initially adsorbate-free CoSi2(111) with an outermost Si-Co-Si trilayer, bearing 16.4 adsorbed S atoms per nm² (1.10 nm^2 surface supercell) was studied in r2SCAN+rVV10 (remark: a rebuilt layer, which a real surface needn't reach; from a provisional projection), where its average ICOHP of the S-Si bonds for added S coordinated to 2 Si equals -6.40 eV and its average S–Si ICOBI of added S atoms coordinated to 2 Si equals 0.90.